Calculated properties

compound	space group	system	theory	remark	average electron effective mass [mₑ]
Hf2S3Se	Cm	-	LDA	doubtful	0.50
alpha-germanium selenide	-	freestanding sheet, 3 layers	r²SCAN+rVV10	-	0.17
Cd3MgZn2Te6	P31m	-	LDA	-	0.08
rhombohedral CdO₆SnTiZn	R3	-	PBEsol	-	0.36
1T-tin diselenide	-	freestanding sheet, 1 layer	PBE+D3(BJ)	-	0.33
monoclinic Hf₃S₅Se	Cm	freestanding sheet, 2 layers	PBE+D3(BJ)	doubtful	0.42
monoclinic S₈Si₃Sn	C2	-	revPBE	doubtful	1.41
monoclinic Ag₂BiCs₃KSb	Pm	-	PBE	-	0.22
monoclinic S₃Sb₄Se₃	P2/m	freestanding sheet, 3 layers	PBE+D3(BJ)	doubtful: the gap is so narrow that the bands may be inverted	0.14
BiSbSe2Te	R3m	-	r²SCAN+rVV10	-	0.15
MoO3-II	P21/m	sheet, 3 layers	vdW-DF-C09	-	0.66
orthorhombic Cl₄Cr₃InO₄	Fmm2	freestanding sheet, 2 layers	rev-vdW-DF2	-	1.01